DFT results

When O-site Se ($\mathrm{Se_{O}}$) in A-site-ordered perovskite CaMn$_3$V$_4$O$_{12}$ (substituted fraction x = 1/24) is calculated with r²SCAN, the energy of substitution is 5.7 eV.